Crystal, Symmetry, System, Theory, Remark, Result
corundum (Al2O3), -, "La_Al–Mg_Al pair, charge 0, spin 1/2, about C1 symmetry, nucleus: O with 3 Al at 1.86 to 1.97 Å, 1 O at 2.12 Å and 1 Mg at 2.27 Å, with the most spin", HSE, -, Fermi contact hyperfine coupling a_iso of ¹⁷O -63.2 MHz; uniaxial hyperfine constant b of the oxygen-17 nucleus (A∥ = a + 2b) -80.1 MHz; e²qQ/h for ¹⁷O -7.44 MHz; EFG asymmetry (Vxx − Vyy)/Vzz 0.34; site spin magnetisation (Voronoi-cell integration) 0.485 electrons; s-projected spin magnetization within the atom's PAW sphere 0.011 electrons
HfO2, Pca21, "In on Hf's site, charge +1, spin 1, about C1 symmetry, nucleus: O with 2 Hf at 2.12 to 2.18 Å, 1 In at 2.33 Å and 1 O at 2.42 Å, with the most spin", PBEsol on HSE06 geometries, "a lower, rearranged state exists; the electron may be partly the host's own", Fermi contact hyperfine coupling a_iso of ¹⁷O -11.1 MHz; uniaxial hyperfine constant b of the oxygen-17 nucleus (A∥ = a + 2b) -37.0 MHz; e²qQ/h for ¹⁷O -7.11 MHz; site spin magnetisation (Voronoi-cell integration) 0.498 electrons